{"compound": "W₃Rh₂Pt", "space_group": "P4/mmm, #123", "method": "OFR2", "energy of formation [eV per atom]": -0.18}